YbReN3 in No. 15 was studied in DFT (r2SCAN), where its net magnetic moment μ equals 0.00 Bohr magnetons per atom.

Within hybrid DFT (HSE06), RbPaBr5 in No. 15 is found to have a calculated band gap Eg of 3.22 eV.